DFT results

ωB97M(2) with measured sublimation enthalpies run on the reaction Ir(C2H4)2Cp(g) + 37/4 O2(g) → Ir(s) + C2H4(g) + 7 CO2(g) + 9/2 H2O(g) (remark: the same calculation in ωB97M-V missed its lab check) finished: reaction enthalpy at 298 K = -40.19 eV
CCSD(T) with measured sublimation enthalpies and rev-vdW-DF2's formation energy of the solid run on reaction Ti(C6H6)2(g) + AlH3(N(CH3)3)(g) → TiAl(s) + 11/6 C6H6(g) + N(CH3)3(g) + CH4(g) finished: reaction enthalpy at 298 K = -1.43 eV
ωB97M-V with measured sublimation enthalpies and rev-vdW-DF2's formation energy of the solid run on the reaction WOCl4(g) + 4 SiH2Cl2(g) → WSi2(s) + SiCl4(g) + SiCl3OH(g) + H2(g) + 5 HCl(g) (remark: this method missed its lab check) finished: reaction enthalpy at 298 K = -1.38 eV
ωB97M-V with measured sublimation enthalpies run on reaction MoOCl4(g) + 2 CH3CH2OH(g) → Mo(s) + 2 CH3CHO(g) + 1/2 O2(g) + 4 HCl(g) (remark: this method missed its lab check) finished: reaction enthalpy at 298 K = 2.71 eV